First-principles data

crystal & space group & case & method & remark & result \\
\hline
strontium platinum silver arsenide Sr2PtAgAs2 & P-6m2 & neutral Ag-on-As antisite (next to 3 Ag), simulation box of 24 atoms & DFT (PBEsol) & - & mean outward relaxation of the nearest neighbours around the defect 0.138 angstrom; largest displacement of a host atom 0.138 angstrom \\
NiB & Cmcm & (001) surface, 10.4 Å film & DFT (PBEsol) & - & mean NN distance 1.929 angstrom; slab thickness between the outermost nuclei 8.827 angstrom; minimum nearest-neighbour distance 1.787 angstrom \\
tin germanide SnGe3 & P3m1 & (11-20) surface, H-terminated 10.4 Å slab & DFT-LDA & - & electron affinity 3.69 eV \\
MoRu7 intermetallic & Cmm2 & neutral Ru vacancy (site 4 of 4), Mo-rich limit, 32-atom supercell & DFT (PBE) & doubtful: it includes the strain energy of another functional's geometry & defect formation energy 2.88 eV \\